Computed values

Calculations on K3ScCl6 (R-3, #148) with DFT-LDA yield an elastic constant C13 of 14.82 GPa, an elastic constant C33 of 23.00 GPa, an elastic constant C44 of 5.70 GPa, a Poisson's ratio (Hill) of 0.380, a polycrystalline P-wave velocity of 3.604 km s⁻¹ and a vt (polycrystal) of 1.587 km s⁻¹.
With hybrid DFT (HSE06), we obtain for SbGaF6 (R-3, #148) (at the lattice parameters of SbAlF6) a calculated band-gap energy of 5.09 eV.